Computed values

- gas-phase dissociative ionization e⁻ + ZnEt(OMe) → ZnEt + OCH3⁺ (rearranged) + 2 e⁻: CCSD(T)//ωB97X-D3(BJ) (remark: not checked against measurements) thermochemical threshold at 0 K 10.97 eV
- surface-bound SiH3SiH2SiH2 on (10-11)-oriented hexagonal MoSi2 with silicon termination: rev-vdW-DF2 (remark: a bond is so stretched that an adsorbate may be little more than its pieces; some starts fell apart, so it may be short-lived) Bader net charge Q_ads -0.58 e, ΔΦ_ads at an area of 1.07 nm² per adsorbate -0.31 eV, highest harmonic vibrational frequency of the adsorbate 2161 1/cm
- loss of one H atom from adsorbed CHNH to the Ru(10-11) surface, leaving CNH* and H*: harmonic transition-state theory on RPBE//rev-vdW-DF2 lg(k_fwd/s⁻¹) at 200 °C 6.4, lg(k_fwd/s⁻¹) at 300 °C 7.7, lg(k_fwd/s⁻¹) at 400 °C 8.6, lg(k_rev/s⁻¹) at 300 °C, site-normalised, unit coverages 6.0
- hexagonal La2O3 [P-3m1], N on O's site, charge 0, spin 1/2, on the O site with 6 La at a mean 2.73 Å, about D3d symmetry: DD-PBE0 on HSE06 geometries integrated spin density summed over all La sites 0.04 electrons, integrated spin density summed over all N sites 0.90 electrons, integrated spin density summed over all O sites 0.07 electrons